Relaxed structures from a DFT study of C on Si's site near the interface of nitrided SiO2 on the polar faces of 4H-SiC

They can include metastable forms and reference structures, such as a clean host or a free molecule. Learned potentials proposed many of the starting structures, and made any amorphous part.

A periodic cell (C84H3N13O62Si121, charge +1, net moment 1 μB), relaxed in r2SCAN:
283
Lattice="11.0972 0 0 -0.4268 11.089 0 -0.4669 -0.38 26.8402" pbc="T T T"
C 7.979 0.642 0.394
C 2.032 2.066 0.706
C 10.126 2.945 0.689
C 6.358 6.498 0.74
C 3.292 7.272 0.675
C 0.229 7.963 0.662
N 5.407 9.546 0.841
N 10.564 10.956 0.846
N 4.992 1.365 0.884
N 7.092 3.59 0.924
C 1.242 5.056 0.871
N 8.387 8.768 0.86
N 2.461 10.241 0.922
N 4.2 4.276 0.959
N 9.264 5.814 0.967
Si 9.756 1.132 1.183
Si 7.099 9.949 1.236
Si 1.589 0.32 1.327
Si 6.662 1.894 1.267
Si 3.755 2.586 1.345
Si 5.032 7.829 1.256
Si 2.005 8.544 1.317
Si 10.063 9.283 1.277
Si 4.139 10.745 1.339
Si 0.762 3.331 1.385
Si 8.784 4.119 1.352
Si 5.849 4.762 1.411
Si 2.957 5.506 1.425
Si -0.143 6.245 1.429
Si 8.066 7.054 1.381
C 9.677 1.125 3.127
C 1.581 0.369 3.22
C 6.72 1.836 3.177
C 3.718 2.581 3.239
C 8.836 4.078 3.244
C 5 7.76 3.177
C 2.002 8.489 3.214
C 10.131 9.235 3.187
C 7.135 10.02 3.152
C 4.147 10.723 3.226
C 0.739 3.325 3.259
C 5.864 4.816 3.279
C 2.893 5.556 3.289
C -0.113 6.287 3.288
C 7.991 7.047 3.256
Si 6.28 0.133 3.844
Si 0.294 1.596 3.837
Si 8.413 2.344 3.831
Si 6.706 8.282 3.835
Si 3.717 8.996 3.845
Si 8.844 10.486 3.804
Si 3.289 0.86 3.868
Si 5.435 3.076 3.864
Si 2.454 3.82 3.888
Si 10.546 4.556 3.886
Si 7.567 5.314 3.889
Si 4.593 6.051 3.891
Si 1.596 6.779 3.89
Si 9.697 7.532 3.883
Si 0.728 9.732 3.851
C 0.297 1.599 5.741
C 8.414 2.343 5.741
C 6.7 8.276 5.748
C 8.838 10.477 5.72
C 6.28 0.132 5.752
C 3.292 0.864 5.765
C 5.438 3.082 5.76
C 2.448 3.825 5.775
C 10.549 4.564 5.773
C 7.563 5.316 5.777
C 4.587 6.054 5.779
C 1.591 6.784 5.782
C 9.692 7.532 5.773
C 3.716 8.996 5.756
C 0.73 9.729 5.752
Si 1.581 0.364 6.373
Si 9.69 1.104 6.364
Si 6.713 1.852 6.389
Si 3.732 2.591 6.388
Si 0.735 3.326 6.381
Si 8.837 4.074 6.38
Si 5.859 4.814 6.401
Si 2.88 5.555 6.398
Si -0.125 6.296 6.392
Si 7.984 7.041 6.397
Si 5 7.776 6.402
Si 2.011 8.506 6.404
Si 10.12 9.253 6.387
Si 7.133 9.993 6.38
Si 4.145 10.722 6.391
C 1.583 0.364 8.26
C 9.688 1.103 8.251
C 6.708 1.86 8.286
C 3.734 2.602 8.272
C 0.734 3.334 8.269
C 8.827 4.084 8.261
C 5.849 4.817 8.296
C 2.878 5.559 8.282
C -0.134 6.306 8.273
C 7.98 7.041 8.296
C 4.994 7.774 8.298
C 2.006 8.509 8.306
C 10.117 9.259 8.287
C 7.127 9.992 8.281
C 4.141 10.725 8.293
Si -0.118 -0.108 8.918
Si 7.987 0.625 8.92
Si 5 1.363 8.926
Si 2.035 2.077 8.873
Si 10.094 2.833 8.853
Si 7.133 3.588 8.926
Si 4.147 4.324 8.938
Si 1.165 5.092 8.88
Si 9.269 5.8 8.923
Si 6.273 6.541 8.938
Si 3.289 7.276 8.949
Si 0.292 8.019 8.94
Si 8.412 8.768 8.927
Si 5.422 9.49 8.936
Si 2.431 10.233 8.94
C 2.042 2.071 10.738
C 10.082 2.837 10.707
C 1.162 5.11 10.746
C -0.114 -0.095 10.827
C 7.983 0.634 10.823
C 4.99 1.368 10.825
C 7.135 3.598 10.826
C 9.269 5.802 10.83
C 6.271 6.544 10.839
C 8.41 8.78 10.825
C 5.411 9.483 10.841
C 4.144 4.331 10.853
C 3.276 7.273 10.86
C 0.276 8.02 10.853
C 2.42 10.232 10.855
Si 0.727 3.339 11.15
Si 9.702 1.146 11.436
Si 6.694 1.876 11.446
Si 8.861 4.067 11.441
Si 7.986 7.051 11.442
Si 1.583 0.399 11.496
Si 3.7 2.604 11.463
Si 5.86 4.823 11.489
Si 2.84 5.545 11.496
Si -0.125 6.282 11.494
Si 4.98 7.752 11.502
Si 1.978 8.502 11.49
Si 10.111 9.285 11.475
Si 7.115 10.002 11.457
Si 4.136 10.729 11.461
C 0.728 3.335 12.876
C 9.718 1.174 13.338
C 6.677 1.886 13.32
C 7.995 7.063 13.308
C 7.105 10.012 13.347
C 3.683 2.615 13.376
C 8.897 4.053 13.363
C 5.899 4.831 13.413
C 2.818 5.509 13.439
C 4.96 7.721 13.432
C 1.961 8.497 13.377
C 10.104 9.319 13.385
C 4.133 10.715 13.352
C 1.584 0.422 13.484
C -0.13 6.262 13.458
Si 0.351 1.844 13.901
Si 8.4 2.361 13.938
Si 2.205 3.742 13.898
Si -0.379 4.39 13.91
Si 7.66 5.337 13.94
Si 3.675 8.991 13.944
Si 6.25 0.162 13.96
Si 3.325 0.889 14.005
Si 5.414 3.126 14.018
Si 9.671 7.597 13.976
Si 6.693 8.266 13.983
Si 8.797 10.558 13.957
Si 4.542 5.956 14.088
Si 1.567 6.752 14.103
Si 0.704 9.756 14.078
C 0.728 3.303 15.2
H 6.709 8.263 15.464
O 3.621 0.955 15.63
O 8.381 2.189 15.579
O 7.959 5.466 15.552
O 3.473 8.971 15.568
O 8.554 10.74 15.598
N 6.295 0.404 15.709
O 4.521 5.641 15.729
N 9.497 7.806 15.69
N 5.354 3.086 15.788
N 0.709 9.466 15.83
N 1.645 6.843 15.885
Si 7.918 0.754 16.217
Si 5.031 1.44 16.315
H 0.711 3.276 16.289
Si 2.116 8.501 16.327
Si 8.987 6.342 16.447
O 10.365 5.47 16.707
Si -0.637 8.811 16.737
Si 5.001 4.472 16.787
Si 0.617 6.284 17.183
O 6.117 5.194 17.731
O 0.032 7.705 17.736
O 7.93 0.867 17.803
O 8.22 6.792 17.768
O 4.844 1.444 17.928
O 3.965 3.881 17.942
O 2.549 8.602 17.862
O 9.78 9.699 17.918
Si 6.877 6.363 18.546
O 1.193 5.685 18.598
O 5.961 7.691 18.738
Si 3.992 2.511 18.835
O 0.225 0.648 18.971
O 2.478 1.997 19.1
Si 7.594 0.378 19.299
O 5.954 10.383 19.32
Si 9.964 10.453 19.342
Si 2.448 8.915 19.433
O 2.04 10.47 19.614
Si 1.651 0.78 19.741
Si 5.527 8.868 19.764
O 7.454 5.814 19.946
O 8.483 10.743 19.862
Si 0.707 6.385 20.02
O 3.941 8.772 20.042
O 10.17 6.202 20.112
O 1.4 7.871 20.107
O 7.432 1.71 20.199
O 4.676 2.575 20.298
Si 8.832 5.513 20.744
O -0.476 9.858 20.751
O 8.948 3.883 20.853
O 6.3 8.555 21.15
O 1.26 0.95 21.328
Si 7.934 2.728 21.368
O 1.262 5.656 21.362
Si 5.17 2.585 21.835
O 6.559 3.415 21.903
Si 0.106 10.737 22.012
O 8.613 6.119 22.215
O 5.603 1.131 22.479
O 7.529 10.517 22.483
O 8.674 1.891 22.558
Si 6.623 9.187 22.576
O 3.967 3.122 22.745
O 1.258 9.986 22.881
Si 1.36 5.831 22.961
O 10.445 0.034 23.071
Si 8.908 0.462 23.238
O 5.271 9.7 23.311
O 2.474 6.921 23.4
Si 7.783 6.57 23.5
O 7.397 8.134 23.468
O 1.836 4.415 23.565
Si 5.343 0.122 23.693
O 6.423 5.709 23.655
O -0.017 6.308 23.655
Si 3.188 3.689 24.038
O 3.802 0.201 24.057
Si 2.058 10.358 24.244
O 4.228 4.691 24.764
Si 5.338 5.856 24.829
O 8.705 6.484 24.801
O 4.64 7.324 24.759
Si 3.036 7.503 24.792
O 8.493 0.195 24.955
Si 10.25 6.158 25.041
O 2.574 9.024 24.961
O 6.271 0.466 25.127
O 2.693 2.547 25.069
O 8.386 2.795 25.072
O 1.533 0.145 25.19
O 0.015 2.214 25.155
O 10.331 4.61 25.469
C 7.436 0.321 25.692
Si 1.45 1.69 25.678
Si 9.808 3.071 25.677
O 2.536 6.661 26.1
O -0.241 7.29 26.07
O 6.181 5.834 26.201
H 0.843 4.695 26.626

A periodic cell (C84H3N13O62Si121, charge +4), relaxed in r2SCAN:
283
Lattice="11.0972 0 0 -0.4268 11.089 0 -0.4669 -0.38 26.8402" pbc="T T T"
C 8.114 0.743 0.413
C 3.312 7.264 0.62
C 0.265 7.917 0.625
C 2.07 2.065 0.706
C 6.358 6.522 0.701
C 10.188 2.954 0.816
C 1.251 5.054 0.829
N 8.444 8.784 0.849
N 5.465 9.588 0.825
N 5.066 1.391 0.883
N 7.152 3.645 0.932
N 4.235 4.286 0.95
N 2.509 10.266 0.924
N 10.604 10.98 0.888
N 9.293 5.836 0.99
Si 6.742 1.941 1.246
Si 7.176 10.011 1.163
Si 1.639 0.341 1.341
Si 9.825 1.158 1.32
Si 3.805 2.591 1.324
Si 5.079 7.894 1.252
Si 2.047 8.595 1.303
Si 10.105 9.304 1.264
Si 4.201 10.784 1.319
Si 0.825 3.336 1.418
Si 8.821 4.153 1.421
Si 5.878 4.784 1.405
Si 2.982 5.497 1.398
Si -0.111 6.239 1.447
Si 8.099 7.087 1.37
C 7.181 10.046 3.122
C 1.627 0.382 3.234
C 9.731 1.138 3.202
C 6.769 1.862 3.172
C 3.76 2.595 3.232
C 8.01 7.064 3.247
C 5.026 7.782 3.157
C 2.04 8.496 3.188
C 10.176 9.236 3.181
C 4.192 10.745 3.216
C 0.792 3.341 3.283
C 8.873 4.099 3.284
C 5.896 4.835 3.274
C 2.919 5.566 3.267
C -0.08 6.289 3.296
Si 6.326 0.158 3.831
Si 6.741 8.317 3.822
Si 3.753 9.029 3.841
Si 8.878 10.495 3.817
Si 3.334 0.879 3.87
Si 0.35 1.615 3.873
Si 8.444 2.365 3.863
Si 5.472 3.091 3.859
Si 2.499 3.831 3.896
Si 10.588 4.565 3.909
Si 7.591 5.335 3.901
Si 4.618 6.067 3.877
Si 1.63 6.788 3.885
Si 9.729 7.54 3.88
Si 0.763 9.753 3.855
C 6.313 0.145 5.745
C 6.724 8.291 5.738
C 3.742 9.011 5.747
C 8.869 10.481 5.726
C 3.325 0.877 5.768
C 0.334 1.609 5.763
C 8.444 2.355 5.759
C 5.469 3.095 5.759
C 2.484 3.837 5.782
C 10.581 4.572 5.787
C 7.588 5.33 5.782
C 4.612 6.069 5.768
C 1.619 6.795 5.777
C 9.716 7.539 5.769
C 0.76 9.736 5.752
Si 1.618 0.373 6.383
Si 9.722 1.112 6.373
Si 6.741 1.862 6.394
Si 3.765 2.602 6.393
Si 0.772 3.338 6.394
Si 8.866 4.086 6.389
Si 5.884 4.824 6.399
Si 2.91 5.565 6.398
Si -0.095 6.303 6.394
Si 8.008 7.051 6.398
Si 5.026 7.786 6.395
Si 2.041 8.513 6.407
Si 10.148 9.256 6.392
Si 7.159 10.002 6.381
Si 4.179 10.733 6.391
C 1.606 0.369 8.268
C 9.71 1.108 8.258
C 6.727 1.868 8.29
C 3.756 2.609 8.278
C 0.758 3.342 8.278
C 8.848 4.095 8.267
C 5.869 4.827 8.293
C 2.899 5.569 8.281
C -0.114 6.316 8.275
C 8 7.052 8.295
C 5.013 7.784 8.292
C 2.027 8.517 8.307
C 10.139 9.265 8.29
C 7.147 10.001 8.282
C 4.163 10.733 8.293
Si -0.095 -0.104 8.928
Si 8.009 0.631 8.925
Si 5.023 1.367 8.932
Si 2.058 2.082 8.882
Si 10.116 2.839 8.858
Si 7.154 3.595 8.928
Si 4.169 4.331 8.94
Si 1.188 5.099 8.883
Si 9.29 5.808 8.927
Si 6.294 6.549 8.936
Si 0.314 8.025 8.947
Si 8.433 8.775 8.932
Si 5.444 9.497 8.938
Si 2.455 10.237 8.948
Si 3.312 7.283 8.95
C 2.055 2.073 10.748
C 10.091 2.843 10.711
C 1.172 5.119 10.747
C -0.102 -0.09 10.835
C 7.995 0.64 10.826
C 5.002 1.373 10.828
C 7.147 3.606 10.825
C 4.155 4.338 10.85
C 9.28 5.81 10.831
C 6.281 6.553 10.834
C 8.421 8.79 10.828
C 5.423 9.491 10.841
C 3.288 7.28 10.858
C 0.285 8.026 10.856
C 2.432 10.237 10.859
Si 0.73 3.353 11.156
Si 7.991 7.062 11.448
Si 1.59 0.405 11.516
Si 9.71 1.157 11.452
Si 6.702 1.888 11.457
Si 3.708 2.615 11.473
Si 8.868 4.079 11.451
Si 5.865 4.835 11.492
Si 2.844 5.554 11.502
Si -0.12 6.291 11.506
Si 4.986 7.765 11.509
Si 1.983 8.509 11.502
Si 10.117 9.294 11.493
Si 7.12 10.013 11.472
Si 4.143 10.739 11.476
C 0.743 3.323 12.881
C 9.727 1.174 13.348
C 6.688 1.889 13.321
C 7.999 7.063 13.306
C 3.693 2.618 13.37
C 8.91 4.05 13.364
C 5.907 4.833 13.398
C 2.825 5.509 13.433
C 4.969 7.728 13.426
C 1.967 8.489 13.38
C 10.107 9.319 13.396
C 7.108 10.015 13.355
C 4.14 10.716 13.36
C 1.59 0.415 13.491
C -0.122 6.254 13.455
Si 0.353 1.848 13.924
Si 2.207 3.75 13.919
Si -0.373 4.396 13.94
Si 7.658 5.342 13.947
Si 6.247 0.174 13.991
Si 3.324 0.897 14.027
Si 8.401 2.37 13.967
Si 5.417 3.139 14.034
Si 9.664 7.598 13.996
Si 6.695 8.273 14.003
Si 3.672 8.995 13.967
Si 8.792 10.566 13.988
Si 4.544 5.973 14.088
Si 1.562 6.753 14.13
Si 0.701 9.75 14.11
C 0.734 3.308 15.211
O 7.938 5.451 15.55
H 6.706 8.265 15.48
O 3.615 0.97 15.637
O 8.382 2.2 15.596
O 3.463 8.96 15.58
O 8.534 10.759 15.612
N 6.285 0.428 15.722
O 4.521 5.673 15.707
N 9.472 7.786 15.695
N 5.354 3.106 15.777
N 0.704 9.436 15.84
N 1.634 6.82 15.893
Si 7.906 0.772 16.26
Si 5.02 1.469 16.339
H 0.717 3.282 16.299
Si 2.114 8.473 16.357
Si 8.968 6.315 16.465
O 10.357 5.45 16.671
Si 10.438 8.787 16.747
Si 4.947 4.491 16.778
Si 0.597 6.255 17.208
O 0.009 7.682 17.739
O 7.879 0.898 17.835
O 3.786 3.897 17.783
O 6.044 5.17 17.759
O 8.195 6.727 17.781
O 4.806 1.515 17.938
O 2.54 8.519 17.881
O 9.709 9.68 17.873
O 1.139 5.636 18.615
Si 6.836 6.335 18.567
O 5.956 7.688 18.702
Si 3.891 2.596 18.782
O 0.229 0.583 18.95
O 2.459 1.945 19.159
Si 7.561 0.394 19.344
O 5.943 10.373 19.338
Si 9.923 10.418 19.304
Si 2.441 8.842 19.459
O 2.025 10.394 19.596
Si 1.639 0.696 19.759
Si 5.518 8.844 19.759
O 8.471 10.767 19.857
O 7.405 5.775 19.963
O 3.936 8.716 20.041
O 10.124 6.165 20.136
Si 0.662 6.325 20.055
O 1.401 7.786 20.133
O 7.446 1.732 20.245
O 4.625 2.974 20.154
O -0.541 9.722 20.663
Si 8.768 5.544 20.809
O 8.863 3.929 21.063
O 6.282 8.476 21.134
O 1.212 0.781 21.344
O 1.18 5.565 21.4
Si 7.853 2.725 21.472
Si 5.03 2.605 21.672
O 5.19 1.006 21.89
O 6.445 3.328 21.991
Si -0.021 10.579 21.956
O 8.551 6.315 22.213
O 7.344 10.514 22.404
Si 6.407 9.204 22.554
O 8.557 1.895 22.71
O 3.88 3.107 22.681
O 0.957 9.727 22.929
O 10.298 -0.047 22.95
Si 1.273 5.717 22.995
O 4.993 9.736 23.095
Si 8.777 0.374 23.167
Si 5.029 0.224 23.325
O 2.294 6.898 23.428
Si 7.69 6.691 23.499
O 3.431 0.179 23.575
O 1.811 4.354 23.645
O 7.145 8.198 23.555
O 6.437 5.672 23.665
O -0.132 6.04 23.73
Si 3.187 3.611 24.022
Si 1.893 10.28 24.129
O 5.856 0.94 24.481
O 4.573 7.26 24.667
Si 2.99 7.524 24.719
O 4.226 4.615 24.77
Si 5.299 5.809 24.781
O 8.63 6.62 24.816
O 8.42 -0.034 24.885
O 2.559 9.042 24.932
O 2.683 2.473 25.067
Si 10.072 6.003 25.056
O 1.471 0.065 25.204
O -0.034 2.137 25.206
O 9.806 4.408 25.419
O 8.299 2.043 25.545
Si 1.458 1.612 25.663
C 8.059 0.775 25.802
Si 9.778 2.86 25.846
O 2.56 6.684 26.105
O -0.256 7.097 26.099
O 6.133 5.872 26.183
H 0.826 4.67 26.576

A periodic cell (C84H3N13O62Si121, charge -1, net moment 1 μB), relaxed in r2SCAN:
283
Lattice="11.0972 0 0 -0.4268 11.089 0 -0.4669 -0.38 26.8402" pbc="T T T"
Si 9.731 1.09 0.724
C 10.162 2.979 0.724
C 3.304 7.286 0.713
C 0.221 7.942 0.728
C 2.081 2.055 0.768
C 6.355 6.499 0.813
C 7.96 0.602 0.934
C 1.224 5.05 0.879
N 5.42 9.534 0.941
N 10.594 10.924 0.854
N 5.02 1.357 0.976
N 7.116 3.575 0.995
N 4.211 4.266 1.016
N 9.259 5.813 1.035
N 8.384 8.759 0.96
N 2.475 10.228 0.968
Si 5.037 7.832 1.333
Si 10.057 9.278 1.34
Si 1.598 0.306 1.371
Si 6.693 1.871 1.425
Si 3.789 2.572 1.431
Si 0.779 3.314 1.446
Si 8.797 4.109 1.437
Si 2.959 5.504 1.441
Si 2.009 8.538 1.365
Si 7.107 9.947 1.406
Si 4.158 10.736 1.406
Si 5.863 4.75 1.471
Si -0.151 6.239 1.492
Si 8.06 7.055 1.46
C 4.994 7.745 3.249
C 10.131 9.228 3.246
C 1.58 0.36 3.266
C 9.681 1.105 3.281
C 6.699 1.847 3.315
C 3.722 2.577 3.313
C 0.744 3.314 3.308
C 8.842 4.057 3.311
C 5.864 4.804 3.339
C 2.884 5.547 3.315
C -0.115 6.271 3.344
C 7.985 7.029 3.33
C 1.998 8.481 3.263
C 7.12 9.97 3.3
C 4.145 10.714 3.295
Si 6.278 0.12 3.932
Si 3.284 0.85 3.922
Si 0.269 1.574 3.884
Si 8.428 2.309 3.904
Si 2.449 3.81 3.936
Si 10.547 4.538 3.94
Si 7.569 5.296 3.949
Si 4.585 6.037 3.936
Si 1.594 6.77 3.932
Si 9.695 7.525 3.937
Si 6.698 8.257 3.931
Si 3.713 8.986 3.901
Si 0.723 9.727 3.899
Si 8.843 10.493 3.877
Si 5.431 3.072 3.954
C 6.271 0.12 5.83
C 3.286 0.856 5.819
C 0.304 1.592 5.801
C 8.406 2.338 5.818
C 5.425 3.08 5.837
C 2.441 3.82 5.822
C 10.545 4.551 5.824
C 7.557 5.301 5.834
C 4.575 6.042 5.826
C 1.585 6.775 5.825
C 9.687 7.52 5.825
C 6.689 8.251 5.828
C 3.709 8.986 5.81
C 0.725 9.721 5.802
C 8.833 10.455 5.799
Si 1.575 0.358 6.421
Si 9.688 1.094 6.408
Si 6.707 1.846 6.447
Si 3.72 2.585 6.438
Si 0.73 3.315 6.427
Si 8.83 4.062 6.431
Si 2.87 5.546 6.44
Si -0.131 6.285 6.433
Si 2.002 8.498 6.447
Si 10.113 9.243 6.439
Si 7.128 9.978 6.438
Si 4.136 10.713 6.443
Si 5.849 4.808 6.452
Si 7.978 7.026 6.45
Si 4.987 7.762 6.453
C 1.576 0.351 8.306
C 9.683 1.091 8.298
C 6.698 1.85 8.338
C 3.721 2.591 8.318
C 0.728 3.325 8.314
C 8.822 4.077 8.307
C 5.841 4.811 8.341
C 2.869 5.55 8.322
C -0.139 6.295 8.314
C 7.976 7.029 8.344
C 4.981 7.763 8.345
C 1.997 8.498 8.349
C 10.113 9.245 8.336
C 7.118 9.979 8.334
C 4.128 10.714 8.341
Si 2.022 2.067 8.911
Si 10.086 2.824 8.888
Si 1.154 5.082 8.916
Si -0.126 -0.118 8.956
Si 7.98 0.616 8.956
Si 4.987 1.354 8.962
Si 7.125 3.581 8.958
Si 4.134 4.315 8.972
Si 9.262 5.792 8.959
Si 6.264 6.536 8.973
Si 3.276 7.267 8.986
Si 0.283 8.008 8.978
Si 8.404 8.759 8.966
Si 5.41 9.484 8.973
Si 2.418 10.223 8.98
C 10.076 2.827 10.738
C 2.029 2.059 10.774
C 1.152 5.099 10.78
C -0.122 -0.108 10.862
C 7.976 0.624 10.854
C 4.977 1.357 10.857
C 7.127 3.59 10.852
C 4.132 4.321 10.882
C 9.262 5.795 10.862
C 6.261 6.54 10.868
C 3.264 7.263 10.895
C 0.267 8.008 10.89
C 8.4 8.77 10.86
C 5.399 9.478 10.873
C 2.408 10.22 10.893
Si 0.719 3.327 11.178
Si 1.573 0.386 11.526
Si 9.698 1.135 11.454
Si 6.686 1.864 11.457
Si 3.688 2.592 11.484
Si 8.855 4.057 11.456
Si 5.853 4.815 11.498
Si 2.829 5.534 11.52
Si -0.132 6.27 11.522
Si 7.977 7.041 11.465
Si 4.971 7.749 11.521
Si 1.968 8.489 11.521
Si 10.103 9.271 11.5
Si 7.104 9.992 11.479
Si 4.123 10.719 11.488
C 0.719 3.326 12.903
C 9.711 1.166 13.35
C 6.667 1.878 13.321
C 7.98 7.053 13.33
C 3.669 2.605 13.39
C 8.889 4.048 13.368
C 5.888 4.828 13.408
C 4.948 7.727 13.444
C 1.945 8.487 13.409
C 10.089 9.306 13.407
C 7.089 10.006 13.366
C 4.115 10.709 13.378
C 1.57 0.412 13.517
C 2.807 5.503 13.461
C -0.141 6.251 13.484
Si 0.34 1.835 13.924
Si 8.39 2.358 13.925
Si 2.197 3.731 13.919
Si -0.39 4.379 13.931
Si 7.647 5.322 13.941
Si 6.23 0.159 13.967
Si 3.312 0.884 14.03
Si 5.406 3.122 13.998
Si 9.656 7.582 13.992
Si 6.681 8.261 14.001
Si 3.659 8.985 13.97
Si 8.785 10.55 13.961
Si 4.54 5.968 14.066
Si 1.555 6.739 14.131
Si 0.684 9.745 14.101
C 0.716 3.291 15.224
H 6.693 8.256 15.481
O 8.374 2.202 15.559
O 7.95 5.426 15.553
O 3.447 8.967 15.595
O 8.537 10.74 15.595
N 6.272 0.419 15.71
O 3.61 0.968 15.655
N 5.357 3.102 15.749
O 4.556 5.709 15.703
N 9.473 7.774 15.703
N 0.671 9.448 15.848
N 1.627 6.83 15.915
Si 7.903 0.767 16.182
Si 5.024 1.478 16.319
H 0.701 3.264 16.313
Si 2.082 8.494 16.343
Si 8.98 6.3 16.448
Si 4.953 4.488 16.715
O 10.363 5.443 16.719
Si 10.419 8.787 16.754
Si 0.6 6.272 17.219
O 7.914 0.914 17.745
O 3.743 3.947 17.69
O 6.07 5.082 17.74
O 8.192 6.71 17.762
O -0.008 7.687 17.757
O 4.826 1.584 17.929
O 2.475 8.609 17.877
O 9.687 9.655 17.909
Si 6.806 6.318 18.484
O 5.848 7.632 18.47
O 1.153 5.681 18.646
Si 3.86 2.671 18.707
O 0.267 0.581 18.825
O 2.436 1.989 19.024
Si 7.535 0.393 19.211
O 5.967 10.317 19.156
Si 9.934 10.475 19.296
Si 2.43 8.915 19.455
Si 5.519 8.793 19.563
Si 1.63 0.767 19.693
O 2.066 10.475 19.652
O 8.908 -0.186 19.784
O 7.354 5.884 19.934
O 7.224 1.747 20.021
O 3.954 8.721 19.955
O 4.482 3.164 20.1
O 10.115 6.217 20.127
Si 0.659 6.392 20.067
O 1.389 7.863 20.14
O 8.803 3.903 20.692
Si 8.741 5.53 20.702
O -0.505 9.896 20.691
O 6.418 8.343 20.819
O 1.157 1.026 21.23
Si 7.799 2.722 21.199
O 1.192 5.655 21.418
O 5.009 1.096 21.648
Si 4.978 2.713 21.569
O 6.44 3.368 21.812
Si 0.382 -0.236 21.982
O 7.674 10.21 22.145
O 8.552 6.067 22.21
Si 6.553 9.079 22.238
O 8.606 1.851 22.263
O 5.106 9.716 22.569
O 3.966 3.229 22.709
O 1.176 10.156 22.845
O 10.238 0.162 22.896
Si 5.363 0.196 22.97
Si 8.502 0.411 23.042
Si 1.339 5.803 23.021
O 7.04 8.026 23.322
O 2.432 6.917 23.438
Si 7.702 6.582 23.462
O 6.766 0.7 23.579
O 1.84 4.398 23.633
O -0.045 6.222 23.734
O 3.966 0.22 23.816
O 6.475 5.574 23.772
Si 3.245 3.721 24.05
Si 2.175 10.474 24.091
O 8.679 6.741 24.729
O 4.657 7.346 24.713
O 8.742 -0.11 24.765
O 4.217 4.75 24.813
Si 3.056 7.573 24.775
O 2.631 9.109 24.819
Si 5.348 5.884 24.876
O 8.87 2.039 25.042
O 2.898 2.571 25.128
Si 10.134 6.179 25.059
O 1.73 0.236 25.161
O 0.292 2.446 25.253
O 9.902 4.582 25.375
C 8.969 0.813 25.574
Si 1.661 1.732 25.743
Si 9.993 3.042 25.789
O 2.555 6.788 26.122
O -0.275 7.184 26.148
O 6.167 5.882 26.263
H 0.808 4.706 26.627
